{"compound": "Hf5ZnSb3", "space_group": "P63/mcm", "method": "r2SCAN meta-GGA", "Hf–Zn nearest-neighbor distance [Å]": 2.71, "Hf–Hf nearest-neighbor distance [Å]": 2.87, "Hf–Sb nearest-neighbor distance [Å]": 2.93}